Calculated properties

Compound & System & Method & Remark & ⁷¹Ga QCC (C_Q) [MHz] \\
\hline
InGaZnO$_{4}$ in a low-density amorphous state at 5.24 g/cm³ & Ga atom (bonded to 4 O; 4.00 Å from the defect) at an O vacancy (charge 0; the missing O was bonded to 2 Ga and 2 Zn; nearest metals Ga at 1.5 Å, Ga at 1.6 Å, Zn at 2.5 Å, Zn at 3.3 Å and Zn at 3.6 Å) & LAK on r²SCAN geometries & such values missed their lab check; a learned potential made the glass & 21.9 \\
amorphous Ga2O3 & Ga atom (bonded to 4 O at 1.85 to 1.87 Å), defect-free, quenched sample 1 & HSE06 on r²SCAN geometries & such values missed their lab check; a learned potential made the glass; the sign means little, as η is near 1 & 20.4 \\